compound & space group & method & remark & hole mass (harmonic mean over directions) [m_e] \\
\hline
ordered CuIn0.5Ga0.5O2 & P-6m2 & DFT (r2SCAN) & doubtful & 3.191 \\
anosovite-type Ta3N5 & - & DFT (r2SCAN) & - & 0.554 \\